{"formula": "reaction AlH3(N(CH3)3)* → AlH2(N(CH3)3)* + H* on Al-terminated γ-TiAl(110) precovered with 17.5 Al per nm²", "case": "simulation cell of 1.37 nm² in the surface plane", "xc": "harmonic transition-state theory on rev-vdW-DF2", "remark": "this method missed its lab check on clean surfaces' barriers; may be too fast, as any rise to the separated fragments isn't counted", "log10 of the forward rate constant in s⁻¹ at 200 °C": 10.2, "log10 of the forward rate constant in s⁻¹ at 300 °C": 10.8, "log10 of the forward rate constant in s⁻¹ at 400 °C": 11.2, "log10 of the reactive sticking coefficient at 300 °C": 0.0}
{"formula": "α-cristobalite SiO2(101) with 4.9 single silanols per nm²", "case": "band of the torsion of OH bonded to Si (mixed with the bend of OH bonded to In; one mode per cell) at the reacting site before the step In-O-H* + HfCl4 → In-O-HfCl3* + HCl (earlier: InMe3 binds at O-H and loses Me as CH4, then H2O replaces the grafted group's Me with OH, releasing CH4 (twice)), 1.6 nm² cell", "xc": "PBEsol", "remark": "not checked against measurements; less sure, as it couples to atoms that were held", "integrated IR absorption intensity per cell, polarised along the surface normal [km/mol]": 3.8}
{"formula": "amorphous In-Ga-Zn-O (In:Ga:Zn = 1:1:4)", "case": "In atom (bonded to 6 O; 3.64 Å from the defect) at an O vacancy (charge +2; the missing O was bonded to 1 Ga and 3 Zn; nearest metals Ga at 1.8 Å, Zn at 2.0 Å, Zn at 2.3 Å, Zn at 2.5 Å and Ga at 2.9 Å)", "xc": "LAK on r²SCAN geometries", "remark": "such values missed their lab check, which had only other elements; a learned potential made the glass", "¹¹⁵In NMR quadrupolar coupling parameter C_Q [MHz]": -228}
{"formula": "reaction SiH3Cl* → SiH2Cl* + H* on Si-terminated tetragonal MoSi2(112) precovered with 3.6 (Cp) per nm²", "case": "simulation cell of 1.65 nm² in the surface plane", "xc": "harmonic transition-state theory on RPBE//rev-vdW-DF2", "remark": "the layer rearranges into a higher form than its reference, and a lower one may exist; the search may have missed a lower arrangement of the layer; the reactant is unbound in this method, so this means little", "log10 of the forward rate constant in s⁻¹ at 200 °C": -2.4, "log10 of the forward rate constant in s⁻¹ at 300 °C": 0.0, "log10 of the forward rate constant in s⁻¹ at 400 °C": 1.8}
{"formula": "adsorbate-free monoclinic ZrO₂(1̄11) surface", "case": "ordered monolayer of the carboxylic acid C12H25NO2 (R-COOH → RCOO* + H*, R = 11-aminoundecyl, H* on a surface anion)", "xc": "rev-vdW-DF2", "remark": "not checked against measurements; a small difference, which magnifies errors", "ΔE per added molecule (2.25 → 4.51 molecules/nm², ΔE < 0 favorable) [eV]": -2.5}
{"formula": "amorphous In-Ga-Zn-O (In:Ga:Zn = 2:1:1)", "case": "In atom (bonded to 5 O; 3.88 Å from the defect) at an O vacancy holding one H (charge +1; as H on metal; the missing O was bonded to 1 In, 2 Ga and 1 Zn; nearest metals Ga at 1.8 Å, Zn at 1.8 Å, In at 2.2 Å, Ga at 2.9 Å and In at 3.7 Å)", "xc": "r2SCAN", "remark": "not checked against measurements; a learned potential made the glass; without the cell's charged background, about 0.2 eV higher per unit of positive charge; with the core hole its sign may differ", "In 1s binding energy shift without final-state effects, relative to the In average in the defect-free film [eV]": 0.32, "defect-induced initial-state shift in the In 1s binding energy of the same atom [eV]": -0.08}
{"formula": "the reaction C6H6* → cyclo[CCHCHCHCHCH]* + H* on Si-terminated tetragonal WSi2(112) precovered with 14.5 Si per nm²", "case": "1.24 nm² cell", "xc": "rev-vdW-DF2", "remark": "this method missed its lab check on clean surfaces' barriers; the layer rearranges into a lower form than its reference; an adsorbed state may be short-lived; the search may have missed a lower arrangement of the layer", "forward activation barrier from the adsorbed reactant [eV]": 1.05}
{"formula": "HfO2", "sg": "Pca21", "case": "Zr on Hf's site next to Zr on Hf's site, charge -1, spin 1/2, about C1 symmetry, nucleus: Hf with 7 O at 2.05 to 2.21 Å, 3.4 Å from the atom with the most spin", "xc": "HSE06", "remark": "the electron may be partly the host's own", "net spin within the atom's Voronoi cell [electrons]": 0.028, "Nd↑ − Nd↓ in the atom's PAW sphere [electrons]": 0.022}
{"formula": "interstitial H near the interface of Hf0.5Zr0.5O2/SiO2 on Si(001)", "case": "0.7 Å into the amorphous SiO2 from interface 2, the first interface of SiO2 with Hf0.5Zr0.5O2, bonded to 1 O at charge +1, bonded to 1 Hf at charge -1", "xc": "HSE06", "remark": "one site in one model; its depth differs with its charge; this method missed its lab check", "ε(+1/-1) − E_VBM, Si [eV]": 0.57, "trap level depth Ec − Et for the +1/-1 transition, relative to Ec of silicon [eV]": 0.56, "defect level (+1/-1) above EV of a-SiO₂ [eV]": 4.10, "E_CBM(a-SiO₂) − ε(+1/-1) [eV]": 3.37, "defect level (+1/-1) above EV of a-Hf₀.₅Zr₀.₅O₂ [eV]": 3.67, "E_CBM(a-Hf₀.₅Zr₀.₅O₂) − ε(+1/-1) [eV]": 1.63}
{"formula": "adsorbate-free Mo(110)", "case": "band of the C-H stretch of CH3 bonded to C (the higher in wavenumber of 2 such; one mode per cell) at the reacting site before the step Et* + H* → C2H6 (earlier: C2H6 dissociates at a bond to H), lateral cell size 1.1 nm²", "xc": "PBEsol", "bond length averaged over the stretching bonds [Å]": 1.101}
{"formula": "bare, unpassivated (101̄0) GaN", "case": "surface Ga atom (bonded to 3 N, and to Cl of the adsorbate; 0.1 Å below the adsorbate-free surface's top heavy atom; Ga-N 1.88 to 1.97 Å, Ga-adsorbate Cl 2.52 Å) beside intact adsorbed Si2Cl6, coverage = 1.01/nm2", "xc": "HSE06 ΔSCF on r²SCAN+rVV10 geometries", "remark": "its lab check passed, but had no case like this; partly dissociated, with a bond stretched by over 18%; its calibration, in a metal, may not carry over; at best metastable, as a reacted form is lower", "Ga 2p3/2 binding energy (referenced to the vacuum level of the adsorbate-free surface, calibrated to one measured line) [eV]": 1123.00}
{"formula": "diamond cubic Si", "sg": "Fd3̄m", "case": "substitutional Pt paired with substitutional Sn, charge -1, spin 1/2, about C1 symmetry, nucleus: Si with 4 Si at 2.36 Å, 5.9 Å from the atom with the most spin, mean of 2 alike", "xc": "PBEsol on HSE06 geometries", "remark": "not a gapped ground state in this method; sensitive to the k-mesh", "net spin within the atom's Voronoi cell [electrons]": 0.018}
{"formula": "low-density a-InGaZnO₄ model with ρ = 4.75 g·cm⁻³", "case": "O atom (neighbours Zn at 1.91 Å (which has 4 O), In at 2.07 Å (4 O), In at 2.20 Å (5 O); 2.87 Å from the defect) at an O vacancy (charge 0; the missing O was bonded to 3 In; nearest metals In at 1.8 Å, In at 1.9 Å, In at 2.3 Å, Ga at 3.2 Å and Zn at 3.6 Å), broadening of 1 eV, energy axis shifted so the ZnO peak matches experiment", "xc": "r²SCAN with a full core hole", "remark": "not checked against measurements; a learned potential made the glass", "O K-edge XANES peak height (absolute cross section, peak 1 of 4) [Mb]": 0.57, "maximum cross-section σ_max of O K-edge absorption peak 2 of 4 [Mb]": 0.78, "σ_peak (O K-edge XAS, peak 3 of 4) [Mb]": 0.62, "O K-edge absorption cross section at the 4th of 4 peaks [Mb]": 0.44}
{"formula": "H elimination from adsorbed CHOH to adsorbed HCO on Si-terminated ZrSi₂(021) (lattice axes c < a < b)", "xc": "rev-vdW-DF2", "oxygen-hydrogen distance in the activated complex (bond being broken) [Å]": 1.29, "abs(ν_imag) at the TS, rigid slab [cm⁻¹]": 1286, "transition-state net Bader charge of the adsorbate [e]": -1.38, "ZPE correction to the forward barrier [eV]": -0.21}
{"formula": "the reaction CH3CH2CH2* → CH3CHCH2* + H* on C54-TiSi2(131)", "xc": "non-spin-polarized r²SCAN+rVV10//rev-vdW-DF2", "remark": "the same calculation in rev-vdW-DF2 missed its lab check; these minima needn't be the lowest", "forward activation energy from the local minimum immediately preceding the transition state [eV]": 0.389, "transition-state energy relative to the local minimum just after it on the reaction path [eV]": 0.152}
{"formula": "diamond-cubic Ge", "sg": "Fd3̄m", "case": "substitutional Bi paired with substitutional Bi, at the measured lattice, charge 0, atom: Ge with 3 Ge at 2.42 to 2.48 Å and 1 Bi at 2.66 Å, 2.7 Å from the defect", "xc": "r²SCAN ΔSCF", "remark": "such values missed their lab check; one k-point can split like atoms by about 0.3 eV", "EB(Ge 2p) − EB(Ge 2p, perfect crystal) [eV]": -0.21, "initial-state component of the germanium 2p XPS chemical shift, referenced to the defect-free host [eV]": -0.06, "final-state contribution to the Ge 2p core-level shift relative to the perfect crystal [eV]": -0.15}